DFT results

According to DFT (LDA), a neutral O interstitial in BaTiO3 (Pm) (under -1% of biaxial strain in the (001) plane, 30-atom cell, from the pure elements) (remark: doubtful: it includes the strain energy of another functional's geometry) has an E$_{form}$ of 1.1 eV.

According to DFT (LDA), a neutral vacancy on the Bi sublattice (site 2 of 2) in ScBi$_2$FeO$_6$ (R3, no. 146) (30-atom cell, chemical potentials of the pure elements) (remark: doubtful: it includes the strain energy of another functional's geometry) has an E$_{form}$ of 4.2 eV.

At the rSCAN level, neutral O at an interstitial site in NaZnAs (P4/nmm, no. 129) (24-atom cell, chemical potentials of the pure elements) (remark: doubtful: it includes the strain energy of another functional's geometry) shows an E$_{form}$ of -1.7 eV.

At the MACE-MPA-0 (machine-learned potential) level, a neutral vacancy on the Au sublattice in Li$_3$Au (Fm-3m, no. 225) (gold-rich, 32 atoms/cell) shows an E$_{form}$ of 1.9 eV.

According to DFT-PBE, a neutral Te vacancy (site 2 of 2) in Mg5Se2Te3 (C2/m) (40-atom cell, from the pure elements) has an E$_{form}$ of 2.8 eV.

According to DFT-PBEsol, a neutral vacancy on the Cu sublattice in CuZnO$_2$ (P3m1, no. 156) (36-atom cell, chemical potentials of the pure elements) (remark: doubtful: it includes the strain energy of another functional's geometry) has an E$_{form}$ of 1.9 eV.

According to PET-OMAD-S (machine-learned potential), the neutral Ge self-interstitial in MnP-type palladium monogermanide (germanium-rich, 32 atoms/cell) has an E$_{form}$ of 2.4 eV.

According to DFT-PBE, a neutral vacancy on the N sublattice (next to 3 Hf and 3 Zr) in Hf$_2$Zr$_2$N$_3$ (R3m, no. 160) (28-atom cell, chemical potentials of the pure elements) has an E$_{form}$ of 3.1 eV.

According to DFT-PBEsol, a neutral vacancy on the Ba sublattice in BaSrZrNbO$_6$ (F-43m, no. 216) (40-atom cell, chemical potentials of the pure elements) has an E$_{form}$ of 2.6 eV.

At the PET-MAD-S 1.6 (machine-learned potential) level, a neutral vacancy on the Te sublattice in WNbS$_3$Te (P3m1, no. 156) (24-atom cell, chemical potentials of the pure elements) (remark: doubtful: it includes the strain energy of another functional's geometry) shows an E$_{form}$ of 0.9 eV.

At the DFT-PBEsol level, a neutral Mg antisite on the Zn site (site 2 of 3) in MgZnO$_2$ (C2, no. 5) (36-atom cell, chemical potentials of the pure elements) shows an E$_{form}$ of -2.4 eV.

At the DFT-PBE level, a neutral Te vacancy (site 2 of 2) in Cd3Se2Te (P3m1) (36-atom cell, from the pure elements) (remark: doubtful: it includes the strain energy of another functional's geometry) shows an E$_{form}$ of 1.5 eV.